Computed values

Crystal, Symmetry, Functional, Bulk modulus [GPa], experiment
rhombohedral Li₂Ni₅Si₃, R3̄m, r2SCAN, 164, -
cubic BiRhS, P2₁3, r²SCAN+rVV10, 125, -
tetragonal TaZnGa, P4₁22, r2SCAN, 173, -
soda niter (sodium nitrate), -, PBE, 25, bulk modulus = 25.8 GPa (298 K)
trigonal cadmium telluride, P3̄m1, r²SCAN+rVV10, 23, "CdTe (phase not stated): bulk modulus = 44.5 GPa (4 K, adiabatic)"
trigonal PbGe₂O₆, P312, r2SCAN, 213, -
orthorhombic silver copper sulfide, Pnma, r2SCAN, 48, -
SnTa2O5Cl2, I4/mmm, r²SCAN+rVV10, 56, -
VW4C4N, P3m1, r2SCAN, 384, -
hexagonal Gd₂Zn₆Ge₃, P6̄2m, PBE, 75, -
triclinic MoRe₂Se₄, P1̄, r2SCAN, 51, -
rhombohedral Rb₂Pb(CO₃)₂, R3̄m, r2SCAN, 44, -
triclinic LuCoF₆, P1̄, r²SCAN+U, 15, -
monoclinic NdHo₃S₆, P2₁/m, r2SCAN, 79, -
tetragonal Co₃Au₅Ga₄, P4/mmm, r2SCAN, 161, -
Mg2Cu3Al, R-3m, r2SCAN, 98, -